Q: What does hybrid DFT (HSE06) give for Nb3MoN4 in P-6m2?
A: The density of states within about 0.4 eV of the Fermi energy is 0.241 states/eV per atom.

Q: What does DFT (LDA) give for K2Sc2Bi2Se in I4/mmm?
A: The density of states within about 0.4 eV of the Fermi energy is 0.358 states/eV per atom.